formula; method; remark; 0 K thermochemical threshold energy [eV]
gas-phase dissociative ionization e⁻ + ZnHEt → ZnH + C2H5⁺ + 2 e⁻; PBE0-D3(BJ)//ωB97X-D3(BJ); not checked against measurements; 10.88
the gas-phase dissociative electron attachment e⁻ + CuFCl → CuCl⁻ + F; B2GP-PLYP-D3(BJ)//ωB97X-D3(BJ); not checked against measurements; 1.51
reaction CoCl2(AsH3)(g) + e⁻ → CoCl(AsH3)(g) + Cl⁻(g); PBE0-D3(BJ)//ωB97X-D3(BJ); not checked against measurements; 0.08
reaction RuOF3(g) + e⁻ → RuF3(g) + O⁻(g); ωB97M-V//ωB97X-D3(BJ); "not checked against measurements; unsure, as CCSD(T) disagrees"; 2.26
the gas-phase dissociative ionization e⁻ + IrCl2(NH2) → IrCl2⁺ + NH2 + 2 e⁻; r2SCAN-D4//ωB97X-D3(BJ); not checked against measurements; 12.40
gas-phase dissociative ionization e⁻ + InMe2 → InMe + CH3⁺ + 2 e⁻; r2SCAN-D4//ωB97X-D3(BJ); not checked against measurements; 11.22
reaction AsH2Cl(g) + e⁻ → AsH2(g) + Cl⁻(g); B2GP-PLYP-D3(BJ)//ωB97X-D3(BJ); not checked against measurements; -0.44
gas-phase dissociative ionization e⁻ + AlH2Me → AlH2 + CH3⁺ + 2 e⁻; CCSD(T)//ωB97X-D3(BJ); not checked against measurements; 13.30
gas-phase dissociative electron attachment e⁻ + CuMe → Cu + CH3⁻; B2GP-PLYP-D3(BJ)//ωB97X-D3(BJ); not checked against measurements; 2.43
the gas-phase dissociative ionization e⁻ + AlCl(OSiMe3) → AlCl⁺ + OSiMe3 + 2 e⁻; ωB97M-V//ωB97X-D3(BJ); not checked against measurements; 12.76
the gas-phase dissociative ionization e⁻ + ZnH(NH2) → ZnH + NH2⁺ + 2 e⁻; CCSD(T)//ωB97X-D3(BJ); not checked against measurements; 14.86
SnH⁺ formation from gas-phase SnH2 (e⁻ + SnH2 → SnH⁺ + H + 2e⁻); CCSD(T)//ωB97X-D3(BJ); not checked against measurements; 9.89